DFT results

neutral complex [MnO2(OH)2] in water, tetrahedral, doublet by ωB97M-V/SMD//B3LYP-D4 with 12 explicit outer waters -> mean total outer-water charge ⟨Q_IAO⟩ 0.20 e
gas-phase dissociative electron attachment e⁻ + GeH2(NMe2) → GeH2⁻ + NMe2 by r²SCAN-D4//ωB97X-D3(BJ) (remark: not checked against measurements) -> thermodynamic threshold (T = 0 K) 0.86 eV
zinc blende SiGe, F interstitial adjacent to an O interstitial, an ordered alloy, charge -1, atom: Si with 1 O at 1.63 Å, 1 F at 1.78 Å and 3 Ge at 2.38 to 2.49 Å, 1.6 Å from the defect by HSE06 ΔSCF on r²SCAN geometries (remark: such values missed their lab check; one k-point can split like atoms by about 0.3 eV; the frozen core may make Si's shifts 10 to 20% too large) -> ΔBE(Si 2p) vs. defect-free bulk 0.37 eV
GaAs, As self-interstitial, charge 0, spin 1/2, about Cs symmetry, nucleus: As with 4 Ga at 2.43 to 2.48 Å, 4.63 Å from the atom with the most spin, mean of 2 alike by HSE06 hybrid DFT (remark: the isotropic part lacks core polarization; in a test radical the isotropic part was over 25% off the all-electron value) -> principal HFCC A(⁷⁵As), smallest in magnitude 101 MHz, ⁷⁵As A-tensor principal value (second largest in magnitude) 102 MHz, largest-magnitude principal value of the ⁷⁵As hyperfine tensor 137 MHz